Q: What does r2SCAN meta-GGA give for Mg<sub>2</sub>InN (space group No. 194)?
A: The modulus of rigidity (G) is 23 GPa and the E is 61 GPa.

Q: What does an optimally tuned hybrid with spin-orbit coupling give for RbZnHTe (space group No. 11)?
A: The theoretical band gap is 3.51 eV.